| compound | space group | case | lab value | method | remark | result |
|---|---|---|---|---|---|---|
| AlGa2P3 | Pm, monoclinic | Sn_{Al} center (site 1 of 2), sublattice concentration 1/4 | - | LDA | doubtful: it includes the strain energy of another functional's geometry | substitution energy 2.08 eV |
| Cr2GaC | R-3m | (11-20) surface, 8.5 Å film | bulk Cr2GaC (Cr2AlC type, P63/mmc): band gap 0 eV (a metal, no gap) | HSE12 | - | theoretical VBM–CBM gap 0.00 eV |
| (1 1 1)-oriented alpha′-Ag3In surface | Pm-3m, cubic | 4.8 Å slab | - | optB86b-vdW | doubtful: the k-mesh, or the interpolation on it, may be too coarse | electronic DOS in a window of about ±0.2 eV centered on the Fermi energy 0.155 states/eV per atom |
| antiperovskite NNi3Zn | - | - | - | revTPSS | - | electronic DOS in a window of about ±0.4 eV centered on the Fermi energy 0.716 states/eV per atom |
| Br6GeRbSb | P312, trigonal | neutral Rb_{i} center, 27-atom supercell | - | r2SCAN+D3(BJ)-ATM | doubtful: the cell's symmetry or starting geometry may have kept it from a lower structure | largest on-site spin moment 0.450 Bohr magnetons |
| Ga3GeSc4 | Pmm2, orthorhombic | Si_{Ga} center (site 1 of 3), sublattice concentration 1/12 | - | PBEsol | - | substitution energy -0.58 eV |
| GaGe2MgSr | I-4m2, tetragonal | neutral V_{Ge} center, pure-element reservoirs, 25-atom supercell | - | r²SCAN | - | formation energy 0.27 eV |
| (11-20)-oriented Ir2Sc4Si surface | R-3m, rhombohedral | 11.3 Å slab | - | PBEsol | - | surface energy 1.48 J/m2 |